Simulation summary

## CaRuB4 (Cmmm)
r²SCAN results
colour CIELAB (L*): 71
colour CIELAB (a*): 3
colour CIELAB (b*): 0.00
colour CIELAB (C*): 3

## CaVNiAs2 (I-4m2)
r²SCAN results
log moment slope with log volume: 1.00
hydrostatic bulk modulus: 68.8 GPa

## Mg2Rh2Ge (Immm)
r²SCAN results
interband ε2 (0.5 eV): 32
interband ε2 (0.75 eV): 10
interband ε2 (1 eV): 11
interband ε2 (1.25 eV): 11
interband ε2 (1.5 eV): 10
interband ε2 (2 eV): 9.8

## BaAuVTe3 (P2_1/m)
r2SCAN+rVV10 results
calculated band gap with spin-orbit coupling: 0.00 eV

## Li2SrCaBi2 (P-3m1)
r2SCAN+rVV10 shifted to the HSE06 gap results
calculated onset above band gap: 0.50 eV
onset of direct absorption at 10 per μm: 1.95 eV
direct absorption at 589 nm: 15 per μm
efficiency of an ideal solar cell 0.5 μm thick by direct absorption: 16.3 %

## Fe3Pd6Au (P2_1/m)
r²SCAN results
formation energy: -0.12 eV/atom

## NiWO(PO4)2 (Pnma)
r2SCAN+U results
formation energy: -2.16 eV/atom

## Ca2Sc4Bi3O2 (I4/mmm)
r²SCAN results
mean Bader charge (Ca): 1.39 e
mean Bader charge (Sc): 1.49 e
mean Bader charge (Bi): -1.91 e
mean Bader charge (O): -1.51 e

## Sr6AlSb2 (P-62m)
r2SCAN+rVV10 results
resistivity times mean free path along worst axis: 116 ×10⁻¹⁶ Ω m²
spin polarisation of current: 95 %

## NaGa(NH2)4 (P2_1/c)
r2SCAN+rVV10 results
mean Bader basin volume (Na): 9.4 Å³
mean Bader basin volume (Ga): 10.3 Å³
mean Bader basin volume (N): 19.3 Å³
mean Bader basin volume (H): 4.6 Å³

## Cs2Se2O5 (Cm)
HSE results
calculated least direct gap: 5.12 eV
calculated band gap with spin-orbit coupling: 4.92 eV

## BaCu4VO(PO4)4 (P42_12)
r2SCAN+U results
field gradient Vzz (Ba): -8.65 ×10²¹ V/m²
field gradient's asymmetry (Ba): 0.72
quadrupole coupling size (Ba): 49.4 MHz
highest NQR line (Ba): 26.7 MHz
field gradient Vzz (Cu): -11.3 ×10²¹ V/m²
field gradient's asymmetry (Cu): 0.04